Ra₂ScWO₆ [Fm3̄m, cubic] was studied in r2SCAN, where its cell length a equals 8.284 Å. A neutral vacant selenium site (Va_Se) (site 4 of 4) in Hf₂TaS₂Se₄ [P3m1, trigonal] (36-atom cell, μ_i = μ_i(pure element)) was studied in mBEEF (remark: doubtful: it includes the strain energy of another functional's geometry), where its E_form equals 1.23 eV. FePdNi₆ [P6̄m2, hexagonal] was studied in r2SCAN, where its cell length a equals 5.047 Å and its unit cell dimension c equals 4.104 Å. The (100) surface of CrRu3 [Imm2] (8.0 Å film) was studied in r2SCAN+rVV10 (remark: doubtful: it includes the strain energy of another functional's geometry), where its surface energy σ equals 3.61 J/m2.